Calculated properties

Calculations on the Rh(hfac)(CO)2/HCOOH thermal ALD process for Rh on Rh(111) (doses: 10 Pa for 2 s then 100 Pa for 10 s, with 5 s purges, hfac: hexafluoroacetylacetonate) with a mean-field microkinetic model on optB88-vdW//rev-vdW-DF2 (worse than guessing on published processes) (remark: this model missed its lab check; the model has no sink for the precursor's carbon, so any that stays limits growth; no growth of Rh, with solid C favoured; that may be false, as this functional puts deposition too far uphill) yield a net GPC (Rh, 200 °C) of 0.035 atoms/nm².